DFT results

## clean Ru(0001), surface Ru atom (bonded to H and 9 Ru, and to Si of the adsorbate; 0.1 Å above the adsorbate-free surface's top heavy atom; one of 3 alike) beside reacted SiH4 (split into SiH (on Ru) and 3 × H (on Ru)), areal coverage of 0.99 per square nanometer
r2SCAN+rVV10 results
remark: other products may be lower
bond length d(Ru-H): 1.80 Å
minimum Ru–Ru bond length: 2.62 Å
maximum Ru–Ru bond length: 2.83 Å
interatomic distance of the Ru-Si bond (substrate to adsorbate): 2.35 Å